Formula & Space group & System & Method & Remark & Result \\
\hline
Al1 S1 Zr3 & Cmcm, No. 63 & hafnium atom occupying a zirconium lattice site (15-fold site), 1/18 substitution & MACE-MPA-0 (machine-learned potential) & doubtful: it relaxed to a cell whose proportions differ from the given one's by over 8% & substitution energy E$_{sub}$ 0.25 eV \\
D022 NbAl3 & I4/mmm & Na substituting for Al (site 2 of 2), 2.08% Na & GGA-PBEsol & - & DOS near E$_F$ (about ±0.4 eV) 0.240 states/eV per atom \\
Cd5 S2 Te4 Zn1 & P1, No. 1 & phosphorus atom occupying a tellurium lattice site (site 3 of 4), 1/8 substitution & HSE & doubtful: it includes the strain energy of another functional's geometry & substitution energy E$_{sub}$ 1.95 eV \\
Al3 Ir2 Rh1 Zr3 & P31m, No. 157 & neutral interstitial carbon, relative to the pure elements, supercell of 27 atoms & r²SCAN & - & formation enthalpy 0.90 eV \\